diamond cubic Si [Fd-3m], B on Si's site next to interstitial C, charge 0, spin 1/2, about C2v symmetry, nucleus: Si with 4 Si at 2.35 to 2.36 Å, 5.41 Å from the atom with the most spin, mean of 4 alike; DD-PBE0 on HSE06 geometries (remark: the isotropic part lacks core polarization); Si-29 contact hyperfine constant -12.1 MHz; axial component b of the ²⁹Si hyperfine tensor (A∥ = a + 2b) -1.01 MHz
alpha-quartz SiO2 [P3221], B on Si's site next to Ga on Si's site, charge -1, spin 1/2, about C1 symmetry, nucleus: Si with 4 O at 1.60 to 1.63 Å, 3.17 Å from the atom with the most spin; r2SCAN on HSE06 geometries (remark: the isotropic part lacks core polarization); Si-29 contact hyperfine constant 3.20 MHz; axial component b of the ²⁹Si hyperfine tensor (A∥ = a + 2b) -0.50 MHz
4H-carborundum, v_Si-As_Si complex, 4H polytype, charge -1, spin 1, on the quasi-cubic site of Si and the quasi-cubic site of Si, about C1 symmetry, nucleus: Si with 4 C at 1.84 to 1.90 Å, 1.84 Å from the atom with the most spin; r2SCAN on HSE06 geometries (remark: the isotropic part lacks core polarization); Si-29 contact hyperfine constant 14.5 MHz; axial component b of the ²⁹Si hyperfine tensor (A∥ = a + 2b) -0.69 MHz
beta-trisilicon tetranitride, v_Si, charge 0, spin 1, about Cs symmetry, nucleus: Si with 4 N at 1.73 to 1.74 Å, 4.38 Å from the atom with the most spin, mean of 2 alike; PBEsol on HSE06 geometries (remark: the isotropic part lacks core polarization); Si-29 contact hyperfine constant -0.54 MHz; axial component b of the ²⁹Si hyperfine tensor (A∥ = a + 2b) -0.26 MHz
sinoite (disilicon dinitride oxide), H_i-N_O complex, charge +1, spin 1/2, about Cs symmetry, nucleus: Si with 4 N at 1.70 to 1.78 Å, 1.78 Å from the atom with the most spin, mean of 2 alike; PBEsol on HSE06 geometries (remark: the isotropic part lacks core polarization); Si-29 contact hyperfine constant 18.5 MHz; axial component b of the ²⁹Si hyperfine tensor (A∥ = a + 2b) -0.13 MHz
zinc-blende Si0.5Ge0.5, H_i, an ordered alloy, charge 0, spin 1/2, about C3v symmetry, nucleus: Si with 4 Ge at 2.40 to 2.41 Å and 1 H at 2.54 Å, 5.92 Å from the atom with the most spin, mean of 3 alike; DD-PBE0 on HSE06 geometries (remark: this charge is never the stable one; probably depends on the cell's size; sensitive to the k-mesh; the isotropic part lacks core polarization); Si-29 contact hyperfine constant -0.52 MHz; axial component b of the ²⁹Si hyperfine tensor (A∥ = a + 2b) -2.29 MHz